compound; space group; system; method; remark; result
FrRuF6; R-3m; (11-20) surface, 4.1 Å film; HSE; -; computed electronic band gap 3.82 eV
(110)-oriented tetragonal Cd1 Mg2 N2 surface; I4/mmm, no. 139; film thickness 8.8 Å; PET-OMAD-S (machine-learned potential); -; surface energy σ 0.65 J/m2
trigonal Ag2 Ba1 Sr1 Zn2; P3̄m1, no. 164; neutral zinc vacancy defect, calculated in a cell of 24 atoms; r²SCAN; -; "mean radial displacement of the defect's first coordination shell (positive outward) 0.094 Å; maximum host-atom displacement 0.097 Å"
hexagonal Hf5 N6 Nb1; P6̄m2, no. 187; -; r²SCAN; -; "a 3.112 Å; lattice constant c 16.37 Å"
monoclinic Ga9 Sr5; C2/m, no. 12; neutral gallium vacancy defect (3-fold site), calculated in a cell of 42 atoms; GGA-PBEsol; -; near-Fermi-level density of states (DOS, window half-width ≈ 0.4 eV) 0.439 states/eV per atom
(112̄0)-oriented trigonal Ge1 In2 S1 Te2 surface; P3m1, no. 156; film thickness 8.3 Å; HSE; -; near-Fermi-level density of states (DOS, window half-width ≈ 0.2 eV) 0.224 states/eV per atom
Mo1 Nb1 Se4; -; neutral selenium vacancy defect (next to 2 Mo and 1 Nb) in a sheet, vs. pure elements, 36 atoms/cell; GGA-PBEsol; -; ΔE_f 2.57 eV
(001)-oriented monoclinic As1 Ir1 Sb1 surface; P2₁/c, no. 14; film thickness 8.8 Å; GGA-PBEsol; -; work function 4.74 eV
(100)-oriented tetragonal Ge1 S3 Sc4 surface; I4/mmm, no. 139; film thickness 10.5 Å; GGA-PBEsol; -; computed electronic band gap 0.00 eV
triclinic Al19 Mg1 Mo4; P1, no. 1; pair arrangement: intermediate; EAM (force field); -; energy change ΔE on forming the pair from isolated defects 0.025 eV
monoclinic In1 Sb1 Se1; Pm, no. 6; sheet, 4-layer stack; HSE06+D3; -; computed E_g^dir 0.845 eV
rhombohedral As3 P1 Sc8 Se4; R3̄m, no. 166; chlorine replacing selenium (site 1 of 2), site fraction 1/8; MS-PBEl; -; near-Fermi-level density of states (DOS, window half-width ≈ 0.4 eV) 0.407 states/eV per atom
SrGe3; I4/mmm; Si substituting for Ge (site 2 of 2), 1 in 24; r²SCAN; -; "a 7.699 Å; lattice constant c 12.18 Å; average of the 5 shortest interatomic distances from the doping site 2.679 Å; atomic volume change ΔΩ/Ω_0 -0.416 %"
Zr5CSb3; P63/mcm; Na substituting for Zr (17-fold site), 1 in 20; mBEEF; doubtful: it includes the strain energy of another functional's geometry; ΔE_sub 1.86 eV
hexagonal Al3 Ge2 Ni1 Sr3; P6̄2m, no. 189; -; GGA-PBEsol; -; bulk modulus B_0 59 GPa
LiFeTi2O6; R3; neutral O vacancy (site 1 of 2), 40-atom cell; DD-r2SCANH; not the ground state; "computed energy gap between occupied and unoccupied states 1.320 eV; net magnetic moment of the simulation cell (spin only) 18 Bohr magnetons; highest spin magnetic moment among all atomic sites 4.138 Bohr magnetons"